DFT results

| Compound | Symmetry | System | Theory | Result |
|---|---|---|---|---|
| Ti3Ta4VC4 | P3m1 | - | DFT-PBEsol | mean density of states in a window of roughly ±0.4 eV centred on EF 0.660 states/eV per atom |
| Rb2VCl5Br | No. 107 | Ta_V, sublattice concentration 1/4 | HSE12 | mean density of states in a window of roughly ±0.4 eV centred on EF 0.000 states/eV per atom; net spin magnetisation per cell 4 μ_B; max. atomic spin moment ms 1.852 μ_B |
| C15 TiCo2 | Fd-3m | Cu substituting for Co, 1 in 16 | r2SCAN+rVV10 | mean density of states in a window of roughly ±0.4 eV centred on EF 1.297 states/eV per atom |
| SnGe2 | No. 25 | - | DFT (LDA) | mean density of states in a window of roughly ±0.4 eV centred on EF 0.072 states/eV per atom |